Q: What does DFT-PBEsol give for the (010) surface of In2TiF6 (space group C2/m) (11.3 Å film)?
A: The nearest-neighbor distance averaged over all atoms is 2.006 Å, the extent of the slab's atomic coordinates along the surface normal is 9.937 Å and the shortest interatomic distance is 1.809 Å.

Task: estimate the DFT-HSE06 result for a (10-10)-oriented AlIn5As6 surface (space group P31m) (12.7 Å film).
Answer: nearest-neighbor distance averaged over all atoms 2.559 Å, extent of the slab's atomic coordinates along the surface normal 11.24 Å and shortest interatomic distance 2.460 Å